Computed values

non-crystalline InGaZnO4 formed by cooling at 270 kelvin per picosecond, O atom (bonded to 1 In and 2 Ga; 3.22 Å from the defect) at an O vacancy holding two H (charge 0; as two H on metals; the missing O was bonded to 3 Zn; nearest metals Zn at 1.6 Å, Zn at 2.1 Å, Zn at 2.3 Å, Zn at 3.1 Å and In at 3.7 Å)
functional: HSE06 on r²SCAN geometries
remark: such values missed their lab check; a learned potential made the glass
quadrupole coupling C_Q of ¹⁷O: 5.17 MHz